Calculated properties

According to RPBE, C (interstitial) at the CoSi₂/3C-SiC coincidence interface ((111)∥(111), both Si-terminated) (1 solute per 1.10 nm², 9:13 surface unit cell match, twist angle 13.9°, SiC strain 1.5% and 1.5%) (remark: the same calculation in r2SCAN missed its lab check; an idealized interface, with no sites tried inside the SiC) has a ΔW_sep per solute atom (Rice-Wang), solute on the CoSi₂ fracture surface, negative for embrittlement of 1.08 eV. At the PBEsol (partly with r²SCAN force constants) + T-matrix and Boltzmann transport level, Ta_C in 4H-SiC (4H structure, tantalum relaxes away from the quasi-cubic carbon site, net charge +1, 1 × 10^20 defects/cm^3, ignoring scattering by free carriers, mean over all directions) (remark: the same calculation in r2SCAN missed its lab check on dopants that give free carriers; the defect's scattering is probably a little low; from a small supercell, whose images affect the defect strongly) shows a 300 K lattice thermal conductivity with phonon MFPs boundary-limited to 20 nm of 20.3 W/m-K, a 300 K lattice thermal conductivity with phonon MFPs boundary-limited to 100 nm of 35.9 W/m-K and a 300 K lattice thermal conductivity with phonon MFPs boundary-limited to 1000 nm of 50.6 W/m-K. At the r2SCAN level, an O atom (bonded to 4 In; 3.42 Å from the defect) at interstitial H (charge +1; as a hydroxyl; nearest metals In at 2.5 Å, In at 2.7 Å, Ga at 2.7 Å, In at 2.8 Å and In at 2.9 Å) in amorphous oxide with a metal composition of In:Ga:Zn = 10:1:1 (remark: such values missed their lab check; a learned potential made the glass; includes a lasting rearrangement of the glass) shows a ¹⁷O QCC (C_Q) of 1.51 MHz and an electric-field-gradient (EFG) asymmetry η of 0.53. At the r2SCAN level, the C-C pair (interstitial C) in Ru in P63/mmc (96-site supercell, 2.75 Å apart, sharing 2 host neighbours, each C beside 6 Ru) shows an excess relaxation volume of the pair over the two separated defects combined of -0.1 Å³, a maximum host-atom displacement of 0.17 Å, a Bader charge on C of -0.82 e and a shortest C-Ru interatomic distance of 1.98 Å. According to r²SCAN+rVV10, Sn(NMe2)4 adsorbed on Si0.5Ge0.5(100), with OH on each dimer's Si and H on its Ge, on alternate sides of the row (non-dissociative adsorption, θ = 0.82 nm⁻²) (remark: one random arrangement of the alloy; at best metastable, as a reacted form is lower in r2SCAN+rVV10) has a surface deformation energy of 0.23 eV, an adsorbate preparation energy of 0.29 eV, an interaction energy of the deformed adsorbate and surface of -1.70 eV and an Ec^nl contribution to E_ads of -0.62 eV. At the HSE06-D3(BJ)//r²SCAN+rVV10 level, the etch step (*O)2(*SiH)SiF + HF(g) + H2O(g) → (*O)2SiF2 + *SiH2 + H2O(g) (HF breaking the Si-Si dimer bond, with H2O as the proton's relay; O inserted in two of its back bonds) on silicon (100)-(2×1) with a single hydrogen on each dimer atom (1.18 nm² supercell) (remark: r2SCAN+rVV10 missed its lab check on barriers) shows a ΔE‡ relative to the adsorbed state of 1.21 eV, a transition-state energy vs. reactants at infinite separation of 0.48 eV and an ETS − E_products(ads) of 2.45 eV. At the CCSD(T)//ωB97X-D3(BJ) level, the gas-phase dissociative electron attachment e⁻ + BH2(tBu) → BH2 + tBu⁻ (remark: not checked against measurements) shows a thermochemical threshold Eth(0 K) of 4.11 eV. According to PBEsol, interstitial C segregated to the B20 CoSi(001)/TiN(111) interface with Ti termination of the TiN (1 solute per 1.15 nm², 6:15 surface unit cell match, twist angle 0°, TiN strain 1.5% and -2.4%) (remark: not checked against measurements; an idealized interface, with no sites tried inside the TiN; the interface was relaxed in a higher electronic state) has an E_seg at the most stable site, relative to a bulk CoSi interstitial site (negative = bound) of -4.03 eV. According to ωB97M-V//r²SCAN+rVV10, the reaction Ru(tmm)(CO)3 → Ru(tmm)(CO)2* + CO (Ru(tmm)(CO)3 = tricarbonyl(trimethylenemethane)ruthenium) at a full inhibitor layer of (dimethylamino)dimethyl(3,3,3-trifluoropropyl)silane (bound by SiMe2(C2H4CF3)(NMe2) + H* → SiC5H10F3* + C2H7N; 0.7 per nm²) on methylated a-SiO₂ representing SiOCH, with surface densities of 2.8 nm⁻² for Si-CH₃ and 1.4 nm⁻² for OH (surface cell area 1.45 nm²) (remark: not checked against measurements; one patch of a glass that a learned potential made; the slab may have a lower form) has an ETS − E(separated reactants) of 1.05 eV, a ΔE‡ (from the adsorbed state) of 1.68 eV, a TS energy on the inhibited surface relative to that on the uninhibited surface, each at its best site of -0.07 eV, a reaction energy from the separated reactants to the adsorbed products of 0.95 eV and a net reaction energy with reactants and products at infinite separation of 1.14 eV. According to r2SCAN, the fcc Rh(111)/F (12.4 atoms/nm²)/fcc Rh(111) interface (bottom to top, close-packed rows parallel, leads twinned) (remark: an idealized interface) has a net Bader charge per unit area of the F of -7.7 e/nm². According to r2SCAN, Ce-doped t-ZrO₂ (P42/nmc, 37.5% Ce on cation sites) (fully relaxed Zr₂₀Ce₁₂O₆₄ supercell, one special quasi-random structure) (remark: the same calculation in r2SCAN+rVV10 missed its lab check; the antipolar phase is strongly distorted) has an energy relative to the antipolar Pbca phase of -33.1 meV per formula unit. At the PBEsol level, Znᵢ in sapphire (Al₂O₃) (charge state +2) shows a distance between Zn and its 6 nearest O neighbours of 2.00 Å, a force constant k of the Zn–O stretch (6 nearest O atoms) of 6.1 eV/Å², a distance between Zn and its 2 nearest Al neighbours of 2.27 Å and a force constant k of the Zn–Al stretch (2 nearest Al atoms) of 10.1 eV/Å². At the r2SCAN level, an H atom (neighbours In at 1.77 Å (which has 4 O), Ga at 2.02 Å (4 O); nearest O at 2.36 and 2.60 Å) at an O vacancy holding two H (charge +1; as two H on metals; the missing O was bonded to 1 In and 3 Zn; nearest metals Zn at 2.0 Å, Zn at 2.1 Å, In at 2.2 Å, Zn at 2.8 Å and Zn at 3.3 Å) in amorphous oxide with a metal composition of In:Ga:Zn = 3:1:1 (remark: a learned potential made the glass; the structure isn't a minimum in HSE06; this form is never the stable one in HSE06) shows a ¹H Fermi contact hyperfine coupling of 150 MHz, a principal hyperfine parameter Aii of ¹H (smallest in magnitude) of 149 MHz, a principal value of A(¹H) with the second-largest magnitude of 150 MHz and a largest-magnitude principal value of the ¹H hyperfine tensor of 153 MHz. At the ωB97X-D3(BJ) level, gaseous AlCl2(NH3)⁻ (singlet, in loosely held pieces, anion of: amminedichloroaluminium) shows a stockholder (Hirshfeld) charge on Al of -0.12 e and a charge on each chlorine atom by Hirshfeld partitioning of -0.40 e. According to scalar-relativistic ωB97M-V, the Mn–Br pair (neutral atoms, isolated) (lowest unrestricted SCF solution located) (remark: unlike r2SCAN's) has a net number of unpaired spins at a separation of 0.35 Å of 0.00, a net number of unpaired spins at a separation of 0.4 Å of 0.00 and a net number of unpaired spins at a separation of 2 Å of 4. According to PBEsol on r²SCAN geometries, an extra Sn atom in organosilicate glass (SiCOH) with two methyl groups to three Si (Fermi level at mid-gap) (remark: not checked against measurements; the glass is a bond-switching model; a higher charge may be more stable; no lower charge was tried) has a ground-state charge state of 0.00 e. According to r²SCAN ΔSCF, an O atom (neighbours Zn at 1.86 Å (which has 3 O), In at 2.03 Å (4 O), In at 2.19 Å (6 O); 2.82 Å from the defect) at an O vacancy (charge +2; the missing O was bonded to 2 In and 1 Ga; nearest metals In at 2.4 Å, In at 2.5 Å, Ga at 2.9 Å, Ga at 3.0 Å and Zn at 3.1 Å) in low-density non-crystalline InGaZnO₄ (mass density 5.53 g/cm³) (remark: not checked against measurements; a learned potential made the glass; without the cell's charged background, about 0.2 eV higher per unit of positive charge) has an O 1s core-level shift (CLS) from the mean O binding energy in the pristine film of 0.40 eV. At the RPBE//rev-vdW-DF2 level, atomic N adsorbed on Mo(110) precovered with 5.3 CN per nm² (1.12 nm² cell) (remark: the same calculation in rev-vdW-DF2 missed its lab check on clean surfaces; the layer rearranges into a higher form than its reference, and a lower one may exist) shows a formation energy relative to NH₃(g) and H₂(g) of -0.05 eV and a shift in adsorption energy vs. the clean surface (positive if weaker) of 0.54 eV. According to rev-vdW-DF2 + harmonic transition-state theory, inward diffusion of H at the Cu(100) surface (1.7 H atoms/nm², from its most stable site up to 2.15 Å deep to that 2.15 to 4.3 Å deep, no tunneling) has a rate constant at 200 °C expressed as log₁₀(k/s⁻¹) of 9.9, a rate constant at 300 °C expressed as log₁₀(k/s⁻¹) of 10.4 and a rate constant at 400 °C expressed as log₁₀(k/s⁻¹) of 10.8. At the r2SCAN level, nitrogen substituting for oxygen in amorphous indium zinc oxide with In:Zn = 1:1 (charge state -1, nitride ion, bond lengths N–Zn 2.02 Å and N–In 2.10, 2.14 and 2.17 Å) (remark: a learned potential made the glass) shows an ω_max of the defect (harmonic, host fixed) of 643 cm⁻¹ and a Bader charge on that N atom of -1.51 e. According to r2SCAN, P at the Σ3 (111)[1-10] symmetric tilt grain boundary in bcc W (interstitial, 5.75 solute atoms per nm²) (remark: the solute changed the boundary's structure) has a nearest-neighbor P-W distance (shortest) of 2.33 Å, a Bader charge qB of the P impurity of -1.05 e and a Δδn (normal expansion, relative to clean GB) of 0.44 Å. According to r²SCAN with semicore states, a Zn atom (bonded to 4 O at 1.88 to 2.03 Å) in indium zinc oxide (amorphous, 1 In per 2 Zn) (non-defective cell, melt-quench realization 2) (remark: such values missed their lab check; a learned potential made the glass; the sign means little, as η is near 1) has a QCC C_Q for Zn-67 of -23.4 MHz. At the transition-state theory on r²SCAN-D4//PBE0-D3(BJ) level, the gas-phase reaction Zr(MeCp)(OiPr)3 → Zr(MeCp)(OH)(OiPr)2 + propene (remark: not checked against measurements) shows a log10 of the HPL rate constant k∞ in s⁻¹ at 200 °C of -13.2, a log10 of the HPL rate constant k∞ in s⁻¹ at 300 °C of -8.5 and a log10 of the HPL rate constant k∞ in s⁻¹ at 400 °C of -5.2. According to ωB97M-V//ωB97X-D3(BJ), the gas-phase ion-pair formation e⁻ + NiCl2(py) → NiCl2⁻ + pyridine⁺ + e⁻ (py: pyridine) (remark: not checked against measurements) has a thermochemical threshold Eth(0 K) of 7.55 eV. At the binary-encounter-Bethe (BEB) theory on Hartree-Fock orbitals with an ωB97M-V threshold level, gaseous WOI2 (name: diiodooxotungsten) (remark: not checked against measurements; its ionization threshold is unsure; Hartree-Fock's electronic state may differ from DFT's) shows a σ_ion (total, electron impact, 10 eV) of 0.171 Å², a σ_ion (total, electron impact, 12 eV) of 1.00 Å², a σ_ion (total, electron impact, 15 eV) of 3.55 Å², a σ_ion (total, electron impact, 20 eV) of 7.40 Å², a σ_ion (total, electron impact, 30 eV) of 11.9 Å² and a σ_ion (total, electron impact, 50 eV) of 14.8 Å². According to HSE06, interstitial O near the interface of amorphous HfO2 on amorphous InGaZn4O7 (3.3 Å into the amorphous InGaZn4O7 from interface 1, bonded to 1 O + 2 Zn at charge 0, bonded to 1 Hf + 3 Zn at charge -2) (remark: one site in one model; the defect moves or rebonds away from this site; its depth differs with its charge) has an integrated spin density in charge state -1 of 1 μB, a shortest bond length of the O atom, to Zn, charge state -1 of 1.897 Å, a partial charge of the oxygen atom from intrinsic atomic orbitals, charge state -1 of -1.28 e and a largest atomic Hirshfeld spin population, on O, charge state -1 of 0.66 μB. According to r²SCAN+rVV10//rev-vdW-DF2, N(CH₃)₃-covered Al-terminated Al₃Ti(110) (supercell area of 1.4 nm²) (remark: not checked against measurements) has a mean adsorption energy (per adsorbate, negative for favorable adsorption) at a surface density of 0.7 nm⁻² of -1.13 eV, a mean adsorption energy (per adsorbate, negative for favorable adsorption) at a surface density of 1.4 nm⁻² of -1.07 eV and a mean adsorption energy (per adsorbate, negative for favorable adsorption) at a surface density of 2.1 nm⁻² of -0.99 eV. At the HSE06 level, As on Hf's site in monoclinic HfO2 in P21/c (net spin 0 μB at charge +1 and 1 μB at charge 0) (remark: one charge is never the lowest (negative U)) shows a charge-state transition level (0/+1) referenced to the VBM of 2.82 eV and a charge-state transition level (0/+1) under the CBM of 2.90 eV. According to harmonic transition-state theory on optB88-vdW//rev-vdW-DF2, the reaction SiClN(C(CH3)(NCH3))(CH3)* → SiN(C(CH3)(NCH3))(CH3)* + Cl* on Ni/Si-terminated NiSi(111) (remark: the same calculation in rev-vdW-DF2 missed its lab check on barriers; the surface itself rearranges) has a base-10 logarithm of the forward reaction rate constant in s⁻¹ at 200 °C of 11.1, a base-10 logarithm of the forward reaction rate constant in s⁻¹ at 300 °C of 11.5, a base-10 logarithm of the forward reaction rate constant in s⁻¹ at 400 °C of 11.8 and a log10 of the reverse rate coefficient in s⁻¹ per surface site at 300 °C, for unit coverages of the reacting species of 3.8. At the harmonic transition-state theory on optB88-vdW//rev-vdW-DF2 level, the reaction Al(CH3)3* → Al(CH3)2* + CH3* on Al-terminated RuAl(100) precovered with 1.9 tmm per nm² (1.07 nm² cell, tmm: trimethylenemethane) (remark: the same calculation in rev-vdW-DF2 missed its lab check on clean surfaces' barriers; may be too fast, as any rise to the separated fragments isn't counted) shows a base-10 logarithm of the forward reaction rate constant in s⁻¹ at 200 °C of 1.7, a base-10 logarithm of the forward reaction rate constant in s⁻¹ at 300 °C of 3.6, a base-10 logarithm of the forward reaction rate constant in s⁻¹ at 400 °C of 5.0 and a log10(reaction probability per collision from the gas) at 300 °C, site blocking by the layer ignored of -2.8. According to HSE06, an adatom of Au on free-standing monolayer MoS2 (2H) under 2% biaxial compression (remark: such values missed their lab check) has a charge-state transition level (0/+1) referenced to the VBM of 0.63 eV, a charge-state transition level (0/+1) under the CBM of 1.87 eV, a (+1/0) charge transition level relative to the vacuum level of -5.65 eV, a charge-state transition level (−1/0) referenced to the VBM of 2.22 eV, a charge-state transition level (−1/0) under the CBM of 0.28 eV and a (0/-1) charge transition level relative to the vacuum level of -4.06 eV. At the r²SCAN+rVV10 level, the reaction Nb-O + H2O → Nb-OH + H-O of one molecule with one Nb-O bond in vitreous Nb₂O₅ (at one 1.86 Å bond picked for a low transition state and for a low product, with the attacked Nb bonded to 5 O, and the leaving O to 2 Nb at an angle of 110° to the bond, with the molecule beside it, before it reacts) (remark: a learned potential made the glass; other bonds change too) shows a Bader charge on the attacked Nb atom of 2.85 e, a Bader effective charge of the departing O atom of -1.07 e, a q_Bader(O of the molecule) of -1.32 e and an AIM charge on the hydrogen atom being transferred of 0.69 e.